formula, case, method, remark, result
further Cl atom added to Ru(0001) with an existing Cl coverage of 5.9 atoms nm⁻², 1.02 nm² cell, rev-vdW-DF2, this method missed its lab check on clean surfaces, adsorption energy E_ads (negative = bound) -3.38 eV; adsorption energy difference from the bare surface (positive if weaker) 0.65 eV
CH3OH on Mo(110) with 3.6 preadsorbed PF3 per nm², 1.12 nm² cell, optB88-vdW//rev-vdW-DF2, the same calculation in rev-vdW-DF2 missed its lab check on clean surfaces, adsorption energy E_ads (negative = bound) -1.27 eV; adsorption energy difference from the bare surface (positive if weaker) -0.40 eV
CH3CH2CH3/Ir(100), -, optB88-vdW//rev-vdW-DF2, the same calculation in rev-vdW-DF2 missed its lab check, "adsorption energy E_ads (negative = bound) -0.51 eV; E_f (vs. CH4(g), H2(g)) 0.82 eV"